formula & functional & remark & result \\
\hline
Ir(111) surface reaction step IrCl3(s) + BH2(s) → IrCl2(s) + BH2Cl(s), with (s) denoting an adsorbed surface species & harmonic transition-state theory on rev-vdW-DF2 & this method missed its lab check on barriers; only an estimate, as no saddle converged; further bonds break past the saddle & log10(k_f/s⁻¹) at 200 °C, per site at unit coverages 7.2; log10(k_f/s⁻¹) at 300 °C, per site at unit coverages 8.2; log10(k_f/s⁻¹) at 400 °C, per site at unit coverages 8.9 \\
cyclo[C(CH2CH3)CHCH(O)CHCH]* + * → cyclo[C(CHCH3)CHCH(O)CHCH]* + H* over Ru(10-11) & harmonic transition-state theory on optB88-vdW//rev-vdW-DF2 & the same calculation in rev-vdW-DF2 missed its lab check on barriers & 200 °C forward rate constant, log10(k/s⁻¹) 11.5; 300 °C forward rate constant, log10(k/s⁻¹) 11.7; 400 °C forward rate constant, log10(k/s⁻¹) 11.9; log₁₀(k_−1/s⁻¹), reverse step, per site with θ = 1 for each reacting adsorbate, T = 300 °C 6.9 \\
dissociation of adsorbed AlH(CH3)Cl into adsorbed Al(CH3)Cl and an adsorbed H atom on Al-terminated γ-TiAl(110) & harmonic transition-state theory on rev-vdW-DF2 & this method missed its lab check on barriers & 200 °C forward rate constant, log10(k/s⁻¹) 13.0; 300 °C forward rate constant, log10(k/s⁻¹) 13.1; 400 °C forward rate constant, log10(k/s⁻¹) 13.1; log₁₀(k_−1/s⁻¹), reverse step, per site with θ = 1 for each reacting adsorbate, T = 300 °C 8.4; log10 γ at 300 °C, γ = reaction probability per gas-surface collision 0.0 \\
reaction Rh(C2H4)(Cp)* → Rh(Cp)* + C2H4* on Rh(111) & harmonic transition-state theory on rev-vdW-DF2 & this method missed its lab check on barriers & 200 °C forward rate constant, log10(k/s⁻¹) 8.6; 300 °C forward rate constant, log10(k/s⁻¹) 9.3; 400 °C forward rate constant, log10(k/s⁻¹) 9.8; log₁₀(k_−1/s⁻¹), reverse step, per site with θ = 1 for each reacting adsorbate, T = 300 °C 7.5 \\